First-principles data

| formula | space group | method | lattice constant a [Å] | lattice constant c [Å] | density [g/cm³] | mean distance to the nearest neighbour [Å] |
|---|---|---|---|---|---|---|
| As7B3Ga4 | R3, rhombohedral | HSE06 hybrid DFT | 9.871 | 9.148 | 5.394 | 2.187 |